First-principles data

compound; symmetry; method; remark; K0 [GPa]
LiZnGe; F-43m; AM05; -; 48
BaRaZrSnO6; F-43m; GGA-PBEsol; -; 157
NbRh3Cd2; P4/mmm; HSE; -; 167
CsRbCdZnF6; F-43m; GAM; -; 60
W3NbGeSi7; P4mm; PET-MAD-S 1.6 (machine-learned potential); -; 188
Hf2Mn3Ir; R-3m; HSE; not the ground state; 133
Ti3Mo4; R-3m; GGA-PBEsol; -; 190
YScCuNi; F-43m; GGA-PBEsol; -; 96
Cd3ZnTeS3; Pmm2; GGA-PBEsol; -; 58
Nb3V2Zn; Cmmm; GGA-PBEsol; -; 179
TiMo5CuAg; Pmm2; GGA-PBEsol; -; 220
RbK2ReO4; I-4; SevenNet-0 (machine-learned potential); -; 32